First-principles data

| compound | symmetry | case | functional | remark | result |
|---|---|---|---|---|---|
| RuCuF₆ | P-1, triclinic | (1-11) surface, outermost layer half a layer of F, subsurface 2 F and CuRu | r²SCAN | - | outer atoms move out from slab middle (F) 0.13 Å |
| WO₈P₂ | C2/m, monoclinic | vacant oxygen site, site 8j at 0.11 0.26 0.11, in the growth that favours it most | r²SCAN+rVV10 with HSE06 band edges | further charges may be stable | formation energy with Fermi level at valence band top (charge +2) -4.24 eV; formation energy with Fermi level at valence band top (charge +1) -2.00 eV |
| skutterudite iridium triphosphide | Im-3, cubic | (110) surface, outermost layer P, subsurface 2 P, from the bulk band edges | r²SCAN | - | electron affinity 4.12 eV |
| Co₃Ge₂ | R-3m, rhombohedral | (0001) surface, outermost layer 2 Ge, subsurface 3 Co | r²SCAN | - | work function 5.06 eV |
| CaPt3O6 | Cmmm | interstitial H, in the growth that favours it most | r²SCAN with HSE06 band edges | further charges may be stable | formation energy with Fermi level in mid gap 0.94 eV |
| wurtzite gallium monoarsenide | - | tin-for-gallium substitution, in the growth that favours it most | r²SCAN with HSE06 band edges | - | formation energy with Fermi level at valence band top (charge +1) -0.24 eV; formation energy with Fermi level at valence band top (charge 0) 1.10 eV; formation energy with Fermi level at valence band top (charge -1) 2.73 eV |
| ZnInGaSe4 | I-4 | (001) surface, ending in half a plane of In over 2 Se, from the bulk band edges | HSE | - | ionization potential 5.97 eV |
| vacancy-ordered double perovskite cesium hexaiodohafnate | - | (111) surface, outermost layer CsI₃, subsurface Hf | r²SCAN+rVV10 | - | tensile surface stress averaged over directions 0.0 N/m |